Calculated properties

| Crystal | Space group | System | Theory | Remark | Result |
|---|---|---|---|---|---|
| LuTa0.75Nb0.25O4 | #15 | disordered solid solution | DFT-r2SCAN | - | enthalpy of mixing 0.2 meV per atom; interaction parameter Ω 0.007 eV per shared site; density 9.30 g/cm³; volume in excess of the Vegard's law prediction 0.0 % |
| CaH2P2O7 (010) surface | #15 | terminated by 2 H, with 2 O and 2 O beneath, from the bulk band edges | DFT-r2SCAN | - | electron affinity χ 1.91 eV |
| Ba2Ni3O8 | C2/m | - | r2SCAN+U | - | theoretical band gap Eg 0.96 eV |
| CoPd7 (114) surface | #139 | CoPd7-terminated, with CoPd7 beneath | DFT-r2SCAN | - | sphere-integrated magnetic moment of the topmost palladium atoms 0.31 Bohr magnetons; sphere-integrated magnetic moment of the topmost cobalt atoms 2.39 Bohr magnetons |
| Nb3VS6 (10-11) surface | #182 | Nb-terminated, with S, S, Nb, S, S, Nb, S, S, Nb, S and V beneath | DFT-r2SCAN | - | electron work function 4.02 eV |
| MoF3 (0001) surface | #167 | terminated by half a plane of F, with Mo beneath | r2SCAN+U | - | γ_surf 1.21 J m-2 |
| WGe2 | Pnma | dilute Zr solute | DFT-r2SCAN | it replaces W; with a chemical potential of 0.0 eV for the replaced atom | heat of solution ΔH_sol from the pure element -0.95 eV |
| SrCoSi (001) surface | #129 | Sr-terminated, with Si beneath | r2SCAN+rVV10 | - | surface relaxation Δz of the outer Sr atoms (relative to the slab center, outward positive) -0.07 angstrom |
| BaSbO2Cl | #63 | substitutional N on the O site (N_O) | r2SCAN with HSE06 band edges | further charges may be stable | transition level ε(0/1−) measured from the VBM 1.57 eV; transition level ε(0/1−) measured down from the CBM 2.41 eV |
| Hf5Ge3 | #193 | germanium–hafnium anti-site defect pair, charge: 0 | DFT-r2SCAN | ends as another defect, in which an exchanged atom lies far from the site that it was given | total energy change on exchanging the positions of two nearby atoms 4.73 eV |
| AgInSe1.25Te0.75 | #122 | disordered solid solution | r2SCAN+rVV10 | - | formation energy -0.43 eV/atom |
| GeSiS3 | #14 | S antisite on the Ge site (S_Ge) | DD-RSH-CAM | - | transition level ε(2+/0) measured from the VBM 0.53 eV; transition level ε(2+/0) measured down from the CBM 2.75 eV; transition level ε(0/4−) measured from the VBM 2.00 eV; transition level ε(0/4−) measured down from the CBM 1.27 eV |
| GaAlN2 | #156 | substitutional Cr on the Ga site (Cr_Ga) | r2SCAN with HSE06 band edges | - | zero-phonon line (ZPL) for hole capture at q = 0 2.69 eV; reorganisation energy λ for hole capture by a centre of charge 0 0.72 eV; average vibrational quantum for hole capture by a center of charge 0 77 meV; lower-bound Huang-Rhys factor for capture of a hole by the defect with charge 0 9.4; classical barrier ΔEb for non-radiative hole capture in the 0 charge state 1.34 eV; emission peak energy for radiative hole capture in charge state 0 1.97 eV |
| NiFe(PO4)2 (01-12) surface | #146 | terminated by 2 Ni, with O beneath and, on the other side, terminated by 2 O, with O beneath | DFT-r2SCAN | - | averaged surface energy E_surf 0.57 J m-2; tensile surface stress averaged over both faces and all in-plane directions -0.1 N/m |
| PbS (111) surface | #63 | PbS-terminated, with PbS beneath | r2SCAN+rVV10 | - | surface relaxation Δz of the outer S atoms (relative to the slab center, outward positive) -0.05 angstrom; surface relaxation Δz of the outer Pb atoms (relative to the slab center, outward positive) -0.14 angstrom |
| hexagonal BN | - | B–C defect pair (B_N–C_N) | DFT-r2SCAN | B_N–C_N(+3) may not be converged | transition level ε(3+/1+) measured from the VBM -0.52 eV |
| Ru2Si3 (110) surface | #60 | Si-terminated, with Si and 2 Ru beneath, from the bulk band edges | DFT-r2SCAN | - | E_vac − E_VBM 4.87 eV |
| bixbyite In2O3 | #206 | N–H defect pair (N_O–H_i) | DFT-HSE06 | N_O–H_i(+6) is lower with its parts further apart; N_O–H_i(+6) may not be converged; N_O–H_i(+4) may not be converged; the host may rearrange around N_O–H_i(+6) | transition level ε(6+/4+) measured from the VBM 0.29 eV; transition level ε(6+/4+) measured down from the CBM 2.32 eV |
| YPtAl | Pnma | (001) surface, ending in Y over Pt | DFT-r2SCAN | - | electron work function 3.20 eV |
| SbAsTeSe2 | #160 | substitutional F on the Te site (F_Te) | DFT-HSE06 | - | transition level ε(1+/0) measured from the VBM 0.48 eV; transition level ε(1+/0) measured down from the CBM 0.00 eV |
| HfTe (0001) surface | #187 | terminated by half a plane of Te, with Hf beneath | DFT-r2SCAN | - | mean tensile surface stress (τ11 + τ22)/2 3.0 N/m |
| Sc0.125Al1.875O3 | #167 | disordered solid solution | DFT-r2SCAN | - | enthalpy of mixing 21.2 meV per atom; interaction parameter Ω 0.903 eV per shared site; density 3.98 g/cm³; volume in excess of the Vegard's law prediction 0.1 % |
| Zr6Rh2N | C2/m | (20-1) surface, ending in Zr over ZrRh | DFT-r2SCAN | - | surface relaxation Δz of the outer Zr atoms (relative to the slab center, outward positive) -0.08 angstrom |
| MgBe2S3 | #9 | Mg antisite on the Be site (Mg_Be), Wyckoff site 4a, x = 0.5, y = 0.24, z = 0.99 | r2SCAN with HSE06 band edges | - | transition level ε(1+/0) measured from the VBM 0.07 eV; transition level ε(1+/0) measured down from the CBM 4.04 eV |